crystal  case  theory  remark  EB(Si 2p3/2) (EF = 0, calibrated to one experimental line) [eV]  XPS chemical shift of Si 2p3/2 from the substrate component [eV]
bare CoSi2(111), ending in a Si-Co-Si trilayer  Si atom (in Cl5Si2; bonded to 3 Cl and Si) of reacted Si2Cl6 (split into Cl5Si2 (on Co) and Cl (on Co and Si)), coverage 0.91 per nm²  RPBE ΔSCF on r²SCAN+rVV10 geometries  its lab check passed, but had no case like this; other products may be lower  101.59  2.09